Within HSE06 on r2SCAN geometries, an O atom (bonded to 3 In at 2.03 to 2.09 Å) in amorphous In2O3 (defect-free, quenched sample 7) (remark: such values missed their lab check; a learned potential made the glass; the sign means little, as η is near 1) is found to have a NQCC C_Q for ¹⁷O of 4.82 MHz.